Calculations on tetragonal In₂SnPb [#119] (under uniaxial strain of +1% in the [010] direction) with DFT (PBEsol) yield a lowest ω_opt(Γ) (< 0 if imaginary) of 59.06 cm^-1.

With SevenNet-0 (machine-learned potential), we obtain for Cu5Ge [R32] a G_Hill of 25.41 GPa, a Young's modulus (Voigt–Reuss–Hill average) of 71.43 GPa, a single-crystal elastic constant C11 of 157.1 GPa, a single-crystal elastic constant C12 of 114.5 GPa, a single-crystal elastic constant C13 of 102.1 GPa and a single-crystal elastic constant C33 of 183.8 GPa.